Simulation summary

We ran rev-vdW-DF2 on r2SCAN+rVV10 geometries on the reaction P-O + H2 → P-H + H-O of one molecule with one P-O bond in phosphosilicate glass with one P to eight Si (modelled as Si32P4O74) (at one 1.59 Å bond picked as typical, with the attacked P bonded to 4 O, and the leaving O to 2 P at an angle of 133° to the bond) (remark: not checked against measurements; the glass is a bond-switching model) and found that its energy of the unreacted molecule adjacent to the bond vs. the isolated molecule and guest-free glass is -0.07 eV. We ran rev-vdW-DF2 on r2SCAN+rVV10 geometries on the reaction Si-H + HBr → Si-Br + H2 of one molecule with one Si-H bond in hydrogenated amorphous silicon carbonitride (a-SiCN:H, 39 at.% H, Si₃₆N₂₂C₂₈H₅₄ cell) (at one Si–H bond of length 1.5 Å chosen for a low saddle-point energy, with nearest neighbours 1 H, 1 N and 2 C for the attacked atom and 1 Si for the leaving atom) (remark: not checked against measurements; the glass is a bond-switching model) and found that its energy of the unreacted molecule adjacent to the bond vs. the isolated molecule and guest-free glass is -0.35 eV. When the reaction Ti-O + H2O → Ti-OH + H-O of one molecule with one Ti-O bond in amorphous-phase TiO₂ (single 1.88 Å bond picked for low TS energy, attacked Ti 5-fold coordinated by O, leaving O 3-fold coordinated by Ti with its other bonds at 101° and 127° to this one) is calculated with PBE0-D3(BJ) on r2SCAN+rVV10 geometries (remark: not checked against measurements; a learned potential made the glass; other bonds change too; the search is unsure in glasses with a metal), the energy of the unreacted molecule adjacent to the bond vs. the isolated molecule and guest-free glass is -0.90 eV. We ran r2SCAN on r2SCAN+rVV10 geometries on the reaction Si-CH3 + CH3OH → Si-OCH3 + CH4 of one molecule with one Si-CH3 bond in OSG (SiCOH) with two methyl groups per three Si atoms (modeled as Si₂₇C₁₈O₄₅H₅₄) (scissile bond of 1.83 Å chosen to give a low-energy transition structure, attacked Si center bearing 3 O and 1 C, departing C bearing 3 H and 1 Si, angled 111°, 111° and 111° from that bond) (remark: not checked against measurements; the glass is a bond-switching model) and found that its energy of the unreacted molecule adjacent to the bond vs. the isolated molecule and guest-free glass is -0.25 eV. When the reaction Si-Si + H2O → Si-OH + H-Si of one molecule with one Si-Si bond in a-Si:H (10% H, H₁₂Si₁₀₈ cell) (at one 2.43 Å bond picked for a low transition state and for a low product, with the attacked Si bonded to 4 Si, and the leaving Si to 4 Si at angles of 62°, 91° and 119° to the bond) is calculated with PBE0-D3(BJ) on r2SCAN+rVV10 geometries (remark: not checked against measurements; a learned potential made the glass; some cells of the glass have a lower form), the energy of the unreacted molecule adjacent to the bond vs. the isolated molecule and guest-free glass is 0.09 eV. We ran PBE0-D3(BJ) on r2SCAN+rVV10 geometries on the reaction Si-N + H2S → Si-SH + H-N of one molecule with one Si-N bond in Si₄₄N₆₂H₂₆ model of a-SiN:H with 20% hydrogen content (one site selected as typical, initial bond length 1.77 Å, attacked Si linked to 1 H and 3 N, leaving-group N to 3 Si at 106° and 126° to the bond being broken) (remark: not checked against measurements; the glass is a bond-switching model) and found that its energy of the unreacted molecule adjacent to the bond vs. the isolated molecule and guest-free glass is 1.03 eV. When the reaction P-O + NH3 → P-NH2 + H-O of one molecule with one P-O bond in BPSG oxide with atomic ratios B/Si = 3/14 and P/Si = 2/14 (simulation cell Si₂₈B₆P₄O₇₅) (at a representative 1.58 Å P–O bond, with the attacked P coordinated by 4 O, and the leaving O by 1 B and 1 P at 140° to that bond) is calculated with PBE0-D3(BJ) on r2SCAN+rVV10 geometries (remark: not checked against measurements; the glass is a bond-switching model; other bonds change too), the energy of the unreacted molecule adjacent to the bond vs. the isolated molecule and guest-free glass is -0.79 eV. When the reaction Si-CH3 + NH3 → Si-NH2 + CH4 of one molecule with one Si-CH3 bond in a-SiC:H with 42 at.% H (modeled as Si₄₀C₄₄H₆₀) (for cleavage of one typical Si–C bond of length 1.89 Å, Si center bound to 4 C, departing C bound to 3 H and 1 Si, angles at C of 104°, 109° and 122° to the bond) is calculated with r2SCAN on r2SCAN+rVV10 geometries (remark: not checked against measurements; the glass is a bond-switching model), the energy of the unreacted molecule adjacent to the bond vs. the isolated molecule and guest-free glass is -0.13 eV.